Computed values

With r2SCAN+U, we obtain for lithium manganese phosphate (LiMnPO4) (space group No. 63) a swelling with the Li, against the emptied crystal of 10.5 %, a mean voltage for removing all the Li of 3.59 V, a mean binding energy of the Li of 3.59 eV per atom, an energy above rivals with all the Li removed of -47 meV per atom and an energy above rivals once emptied of Li of -47 meV per atom.